How well do first-principles methods describe CeRhGe3 (I4mm)?

Band gap. Measurements give 0 eV (BaNiSn3 type, a metal, no gap). Calculations give 0.00 eV with r2SCAN.